We ran PBE+D3(BJ) on an I_Se center in MoTaS2Se2 [P-6m2] (1 of 8 replaced) and found that its density of states within about 0.4 eV of the Fermi level is 0.303 states/eV per atom.
We ran DFT (LDA) on a neutral Cu_Al center (next to 3 Al, 3 Cu, 1 Ir and 4 Mo) in Al3CuIrMo3 [P3m1] (32 atoms per supercell) and found that its density of states within about 0.4 eV of the Fermi level is 0.586 states/eV per atom.